In2GaAlAs2P2 in Cm ((2+2) SL) was studied in PBEsol, where its average distance from P to its 4 nearest neighbors equals 2.466 Å and its average distance from As to its 4 nearest neighbors equals 2.537 Å.